Simulation summary

formula & symmetry & theory & remark & result \\
\hline
Ag-Mg-Al compound Ag$_4$Mg$_5$Al & P4/mmm & r2SCAN meta-GGA & - & density 5.300 g/cc; mean NN distance 2.856 Å; lattice parameter along the a axis 3.244 Å; c lattice constant 17.27 Å; average distance from the Mg site to its 12 nearest neighbors 2.996 Å \\
Mg-Hf-Zn-Cd compound MgHfZnCd & I4/mmm & r2SCAN meta-GGA & - & density 8.306 g/cc; mean NN distance 2.878 Å; lattice parameter along the a axis 9.219 Å; c lattice constant 7.161 Å \\
ZnHg$_3$Se$_2$Te$_2$ & Cmm2 & r2SCAN meta-GGA & - & density 7.308 g/cc; mean NN distance 2.616 Å; lattice parameter along the a axis 8.836 Å; lattice parameter b 8.916 Å; c lattice constant 6.231 Å; average distance from the Zn site to its 4 nearest neighbors 2.572 Å \\
Ca2LaO6Ru & P-1 & r2SCAN meta-GGA & - & density 4.963 g/cc; mean NN distance 2.075 Å; lattice parameter along the a axis 5.626 Å; lattice parameter b 5.784 Å; c lattice constant 5.798 Å; average distance from the Ca site to its 12 nearest neighbors 2.919 Å \\
ZnRhH$_6$ (zinc rhodium hydride) & R$\bar{3}$ & DFT (PBEsol) & - & density 5.091 g/cc; mean NN distance 1.674 Å; lattice parameter along the a axis 4.548 Å; c lattice constant 9.524 Å; average distance from the H site to its 2 nearest neighbors 1.732 Å \\
ZnFe$_3$S$_4$ (zinc iron sulfide) & P$\bar{4}$3m & DFT (PBEsol) & not the ground state; doubtful & density 5.061 g/cc; mean NN distance 2.214 Å; lattice parameter along the a axis 4.912 Å; average distance from the Fe site to its 6 nearest neighbors 2.285 Å \\
ReMoPBi3 & Cm & DFT (PBEsol) & - & density 12.37 g/cc; mean NN distance 2.646 Å; lattice parameter along the a axis 10.32 Å; lattice parameter b 3.506 Å; c lattice constant 8.161 Å; angle between the a and c axes of the conventional cell 121.3 degrees \\
HfTa$_2$Si$_2$C$_5$ & R3m & r2SCAN meta-GGA & - & density 8.391 g/cc; mean NN distance 1.974 Å; lattice parameter along the a axis 3.288 Å; c lattice constant 41.63 Å; average distance from the Ta site to its 4 nearest neighbors 2.078 Å \\